Formula & Space group & System & Functional & Remark & Result & experiment \\
\hline
GeSi₃ & Fmm2 & - & BLYP & - & calculated widest gap near the Fermi level 0.262 eV; calculated gap between filled and empty levels 0.262 eV & - \\
WMoTe4 & P-6m2 & neutral Cu interstitial, 24-atom cell, from the pure elements & rev-vdW-DF2 & - & defect formation energy 1.5 eV & - \\
Ta₂NbC₃ & Immm & (010) face, 4.5 Å film & PET-OMAD-S (machine-learned potential) & - & surface energy 1.7 J/m2 & - \\
BaSi6N8 & Imm2 & C substituting for N (site 1 of 3), 12.5% C & DFT-PBEsol & - & net spin moment of the cell 1 μB; largest spin moment on one atom 0.332 μB & - \\
alpha-cristobalite SiO2 & P41212 & (100) surface, 7.6 Å film & PBE+D3 & - & ionization energy 8.0 eV & SiO2 (amorphous): ionisation energy 9.4 eV \\
cesium cadmium fluoride (CsCdF₃) & R-3m & Au-on-Cd substitution, under +3% of biaxial strain in the (111) plane (on the ordered crystal's own axes), 25% Au & PBE+D3 & - & net spin moment of the cell 1 μB; largest spin moment on one atom 0.600 μB & - \\
NbWN₂I₂ & Cm & - & DFT (LDA) & - & energy of formation -0.5 eV/atom & - \\
HfNiGeSi & P2₁/m & - & DFT-PBEsol & - & shortest distance between two atoms 2.293 Å & - \\
Ga₃PAs₂ & P3m1 & (11-20) face, 5.9 Å film & DFT-PBEsol & - & ionization energy 5.1 eV & - \\
In₃GaSe₄ & Pm & two-dimensional crystal, 1 layer & optB88-vdW & doubtful & ionization energy 6.2 eV & - \\
InSbSeTe₂ & R3m & two-dimensional crystal, 1 layer & r2SCAN+D3(BJ) & - & energy of formation -0.3 eV/atom & - \\
hexagonal GST-147 & - & neutral Te vacancy (site 3 of 4), 36-atom cell & DFT-PBE & - & mean outward shift of the defect site's first shell of neighbours -0.104 Å; largest shift of a host atom 0.126 Å & - \\
Ti₂AlN MAX phase & - & neutral Ti vacancy, 32-atom cell, from the pure elements & SevenNet-l3i5 (machine-learned potential) & - & defect formation energy 2.9 eV & - \\
SnBiSbTe₄ & R3m & two-dimensional crystal, 1 layer & rev-vdW-DF2 & - & energy of formation -0.2 eV/atom & - \\
Cd₃HgS₃Se & P3m1 & neutral Se interstitial, 32-atom cell, from the pure elements & PET-OMat-S (machine-learned potential) & - & defect formation energy 1.4 eV & - \\
BiSbSTe₂ & R3m & two-dimensional crystal, 1 layer & DFT-HSE06 & - & calculated smallest direct gap 1.305 eV & - \\